{"compound": "triclinic RbGeNbS5", "space_group": "P-1", "method": "HSE06 hybrid DFT", "calculated Eg [eV]": 1.54}
{"compound": "cubic Rb4Cu3HgF12", "space_group": "Im-3m", "method": "r²SCAN+U", "minimum Cu–F interatomic distance [Å]": 1.92, "minimum Hg–F interatomic distance [Å]": 2.28, "minimum Rb–F interatomic distance [Å]": 2.97}
{"compound": "orthorhombic Au2O(SeO3)2", "space_group": "Pba2", "method": "r²SCAN+rVV10", "elastic stiffness C44 [GPa]": 7.3, "elastic stiffness C55 [GPa]": 6.3, "elastic stiffness C66 [GPa]": 47.3}
{"compound": "triclinic C5H8N12O5", "space_group": "P-1", "method": "r²SCAN+SOC", "magnitude of the valence-band spin splitting [meV]": 0.00, "spin-splitting parameter α of the valence band [eV Å]": 0.00, "conduction-band spin splitting Δc [meV]": 0.00, "spin-splitting coefficient α for conduction electrons [eV Å]": 0.00}